DFT results

1. cubic ordered Si0.875Ge0.125 (space group P-43m): r2SCAN meta-GGA lattice constant a 5.476 Å
2. B20 cobalt monosilicide (001) surface, 6.6 Å thick film: DFT-LDA (remark: doubtful: it includes the strain energy of another functional's geometry) surface energy 2.35 J/m²